Calculated properties

Task: estimate the r2SCAN molecular dynamics result for one impact of a neutral 50 eV Ar atom on chlorine-terminated Si0.5Ge0.5 (100) in the 2×1 reconstruction with singly capped dimer atoms (at normal incidence, aiming point 0.1 Å from the highest-lying atom (Cl), impact line 0.10 Å from Cl 2.0 Å higher than the top and 0.75 Å from Ge at the top, slab temperature 0 K) (remark: the slab is thin for this impact; one trajectory, not a mean).
Answer: Ar projectile depth at deepest penetration (from the topmost host atom, positive downward) -2.94 Å